Relaxed structures from a DFT study of Ge on Zr's site next to interstitial O in ZrO2 (P21/c); at a 4-fold site of O

They can include metastable forms, forms that only their symmetry keeps from distorting, and reference structures, such as a clean host or a free molecule. Many lattices were held, and may come from another functional. Learned potentials proposed many of the starting structures, and made any amorphous part.

A supercell with the defect (1 Ge, 49 O and 23 Zr atoms), relaxed in r2SCAN:
73
Lattice="-6.0151 5.2249 5.2704 -6.0151 -5.2249 5.2704 3.43 0 10.5114" pbc="T T T"
O -3.535 0.941 3.378
Zr -1.806 -0.081 3.706
Zr -4.62 -2.801 4.163
Zr -4.701 2.413 4.166
O -2.855 -1.665 4.529
O -1.31 1.59 4.85
O -5.761 -1.269 5.379
O -5.795 3.95 5.44
O -0.599 -0.447 5.607
O -3.868 -3.547 6.031
O -3.884 1.678 6.011
Zr -2.168 2.815 6.338
Zr -2.205 -2.393 6.436
Zr -5.091 0.215 6.759
Ge 0.296 0.409 7.058
O -3.447 -0.971 7.16
O -1.308 1.274 7.642
O -6.647 -3.897 7.697
O -6.653 1.317 7.742
O -6.227 -1.341 8.018
O -1.096 -1.374 8.109
O -6.248 3.888 8.11
O -4.24 0.928 8.585
O -4.324 -4.295 8.681
O 0.879 0.94 8.719
O -9.463 0.96 8.66
Zr -2.612 -0.272 9.012
Zr -7.797 -0.234 9.018
Zr 2.579 -0.22 9.054
Zr -5.501 2.302 9.335
Zr -5.573 -2.829 9.404
O -3.847 3.517 9.745
O -3.859 -1.699 9.804
O -9.091 -1.59 9.794
O -1.937 1.289 10.338
O -7.075 1.21 10.377
O -6.645 -1.254 10.66
O -1.513 -1.28 10.688
O -6.33 3.38 10.979
O -4.645 1.531 11.216
O 0.399 1.714 11.292
O -4.888 -3.53 11.369
Zr -3.139 2.854 11.612
Zr -3.074 -2.397 11.661
Zr -5.966 0.214 12.034
Zr -0.848 0.248 12.008
Zr -11.087 0.216 12.067
O -4.286 -0.961 12.42
O -9.433 -0.945 12.414
O 0.872 -0.869 12.352
O -4.344 4.397 12.404
O -2.385 -3.876 13.038
O -7.537 1.303 13.037
O -2.418 1.36 12.99
O -7.092 -1.358 13.297
O -1.904 -1.325 13.282
O -1.974 3.903 13.28
O -5.177 0.939 13.916
Zr -8.658 -0.224 14.272
Zr -3.482 -0.203 14.251
Zr -6.408 -2.782 14.7
Zr -6.397 2.386 14.689
O -4.702 -1.667 15.022
O -4.688 3.53 15.019
O -2.771 -3.933 15.638
O -2.822 1.287 15.644
O -7.982 1.271 15.679
O -7.525 -1.278 15.931
O -5.629 1.706 16.582
Zr -3.913 -2.377 16.878
Zr -3.948 2.852 16.926
Zr -6.841 0.23 17.315
O -5.153 -0.926 17.639

A supercell with the defect (1 Ge, 49 O and 23 Zr atoms), relaxed in HSE06:
73
Lattice="-6.0151 5.2249 5.2704 -6.0151 -5.2249 5.2704 3.43 0 10.5114" pbc="T T T"
O -3.518 0.964 3.361
Zr -1.807 -0.079 3.713
Zr -4.614 -2.803 4.165
Zr -4.697 2.41 4.169
O -2.868 -1.646 4.556
O -1.293 1.6 4.837
O -5.774 -1.27 5.389
O -5.809 3.949 5.448
O -0.589 -0.45 5.62
O -3.861 -3.565 6.015
O -3.871 1.658 5.992
Zr -2.171 2.812 6.328
Zr -2.222 -2.404 6.452
Zr -5.087 0.219 6.763
Ge 0.326 0.44 7.034
O -3.467 -0.988 7.178
O -1.279 1.269 7.627
O -6.636 -3.896 7.689
O -6.641 1.323 7.738
O -6.242 -1.337 8.023
O -1.155 -1.426 8.134
O -6.261 3.888 8.121
O -4.234 0.944 8.574
O -9.453 0.973 8.647
O -4.313 -4.278 8.661
O 0.903 0.971 8.692
Zr -2.623 -0.279 9.015
Zr -7.803 -0.234 9.02
Zr 2.571 -0.221 9.056
Zr -5.5 2.303 9.346
Zr -5.57 -2.821 9.395
O -3.868 -1.679 9.823
O -9.097 -1.58 9.811
O -3.858 3.53 9.767
O -1.925 1.288 10.331
O -7.057 1.206 10.37
O -6.655 -1.254 10.666
O -1.523 -1.273 10.704
O -6.366 3.397 10.972
O -4.643 1.534 11.213
O -4.865 -3.529 11.339
O 0.413 1.695 11.269
Zr -3.142 2.856 11.612
Zr -3.063 -2.386 11.662
Zr -5.957 0.211 12.032
Zr -0.839 0.254 12.012
Zr -11.084 0.215 12.068
O -9.448 -0.966 12.431
O -4.289 -0.973 12.438
O 0.863 -0.884 12.378
O -4.356 4.396 12.418
O -2.368 -3.874 13.027
O -7.528 1.275 13.026
O -2.403 1.359 12.985
O -7.107 -1.37 13.303
O -1.914 -1.322 13.295
O -1.99 3.902 13.29
O -5.166 0.952 13.899
Zr -8.663 -0.231 14.265
Zr -3.485 -0.206 14.253
Zr -6.405 -2.785 14.701
Zr -6.392 2.373 14.693
O -4.716 -1.645 15.044
O -4.704 3.548 15.04
O -2.758 -3.934 15.628
O -2.808 1.287 15.638
O -7.968 1.27 15.671
O -7.536 -1.279 15.938
O -5.617 1.688 16.571
Zr -3.919 -2.374 16.876
Zr -3.954 2.857 16.931
Zr -6.837 0.23 17.317
O -5.167 -0.945 17.662

A supercell with the defect (1 Ge, 49 O and 23 Zr atoms), relaxed in PBEsol:
73
Lattice="-6.0151 5.2249 5.2704 -6.0151 -5.2249 5.2704 3.43 0 10.5114" pbc="T T T"
O -3.532 0.941 3.378
Zr -1.806 -0.087 3.704
Zr -4.622 -2.808 4.165
Zr -4.704 2.406 4.166
O -2.86 -1.668 4.528
O -1.305 1.58 4.859
O -5.764 -1.268 5.378
O -5.793 3.95 5.44
O -0.612 -0.456 5.603
O -3.866 -3.545 6.031
O -3.884 1.681 6.012
Zr -2.167 2.823 6.336
Zr -2.205 -2.386 6.435
Zr -5.093 0.221 6.757
Ge 0.3 0.419 7.057
O -3.449 -0.967 7.161
O -6.648 -3.892 7.7
O -6.652 1.319 7.739
O -1.31 1.284 7.654
O -6.231 -1.342 8.015
O -1.105 -1.382 8.112
O -6.251 3.887 8.107
O -4.243 0.921 8.588
O -4.324 -4.298 8.678
O 0.891 0.945 8.725
O -9.462 0.956 8.66
Zr -2.614 -0.281 9.015
Zr -7.796 -0.24 9.015
Zr 2.586 -0.227 9.058
Zr -5.503 2.295 9.333
Zr -5.577 -2.834 9.402
O -3.847 3.515 9.742
O -3.86 -1.703 9.805
O -9.087 -1.6 9.788
O -1.938 1.286 10.343
O -7.069 1.206 10.375
O -6.648 -1.255 10.656
O -1.515 -1.278 10.69
O -6.332 3.375 10.977
O -4.647 1.539 11.218
O 0.4 1.717 11.292
O -4.878 -3.522 11.359
Zr -3.136 2.859 11.611
Zr -3.067 -2.389 11.663
Zr -5.968 0.22 12.032
Zr -0.852 0.256 12.01
Zr -11.09 0.223 12.069
O -4.285 -0.955 12.417
O -9.434 -0.942 12.41
O 0.87 -0.866 12.352
O -4.337 4.394 12.406
O -2.38 -3.873 13.04
O -7.535 1.302 13.035
O -2.416 1.362 12.992
O -7.093 -1.358 13.295
O -1.907 -1.325 13.282
O -1.974 3.901 13.279
O -5.176 0.938 13.913
Zr -3.483 -0.209 14.249
Zr -8.655 -0.229 14.268
Zr -6.411 -2.787 14.704
Zr -6.397 2.379 14.69
O -4.704 -1.667 15.022
O -4.688 3.529 15.021
O -2.767 -3.935 15.641
O -2.821 1.285 15.644
O -7.977 1.27 15.678
O -7.527 -1.276 15.929
O -5.627 1.709 16.583
Zr -3.913 -2.369 16.877
Zr -3.946 2.86 16.926
Zr -6.842 0.237 17.314
O -5.155 -0.923 17.637

A supercell with the defect (1 Ge, 49 O and 23 Zr atoms), relaxed in RPBE:
73
Lattice="-6.0151 5.2249 5.2704 -6.0151 -5.2249 5.2704 3.43 0 10.5114" pbc="T T T"
O -3.558 0.912 3.401
Zr -1.809 -0.083 3.693
Zr -4.621 -2.805 4.158
Zr -4.707 2.409 4.165
O -2.842 -1.686 4.5
O -1.327 1.581 4.857
O -5.747 -1.266 5.371
O -5.78 3.952 5.436
O -0.605 -0.451 5.586
O -3.87 -3.532 6.043
O -3.896 1.695 6.033
Zr -2.167 2.821 6.342
Zr -2.197 -2.381 6.421
Zr -5.094 0.218 6.757
O -3.43 -0.956 7.143
Ge 0.271 0.386 7.085
O -6.657 -3.894 7.7
O -6.666 1.315 7.742
O -1.343 1.289 7.664
O -6.215 -1.347 8.014
O -1.046 -1.332 8.095
O -6.239 3.885 8.1
O -4.25 0.911 8.601
O -4.334 -4.309 8.697
O -9.47 0.947 8.672
O 0.863 0.916 8.759
Zr -2.608 -0.272 9.012
Zr -7.793 -0.241 9.015
Zr 2.59 -0.224 9.054
Zr -5.506 2.297 9.327
Zr -5.579 -2.838 9.412
O -3.834 3.501 9.721
O -3.853 -1.714 9.786
O -9.088 -1.603 9.773
O -1.949 1.286 10.346
O -7.09 1.207 10.379
O -6.636 -1.255 10.656
O -1.507 -1.282 10.677
O -6.3 3.373 10.987
O -4.646 1.53 11.222
O 0.384 1.738 11.32
O -4.903 -3.525 11.392
Zr -3.137 2.855 11.61
Zr -3.082 -2.401 11.66
Zr -5.972 0.221 12.035
Zr -0.856 0.25 12.004
Zr -11.087 0.223 12.066
O 0.881 -0.85 12.323
O -4.283 -0.95 12.404
O -9.421 -0.926 12.395
O -4.321 4.399 12.394
O -2.397 -3.876 13.043
O -7.546 1.328 13.042
O -2.433 1.362 12.994
O -7.08 -1.348 13.295
O -1.896 -1.33 13.271
O -1.955 3.9 13.275
O -5.187 0.926 13.933
Zr -3.478 -0.207 14.248
Zr -8.656 -0.223 14.274
Zr -6.415 -2.779 14.704
Zr -6.396 2.392 14.688
O -4.691 -1.684 15.002
O -4.67 3.511 15
O -2.777 -3.933 15.643
O -2.836 1.285 15.649
O -7.991 1.27 15.681
O -7.516 -1.275 15.927
O -5.64 1.726 16.597
Zr -3.91 -2.373 16.875
Zr -3.943 2.855 16.923
Zr -6.842 0.235 17.312
O -5.14 -0.906 17.615
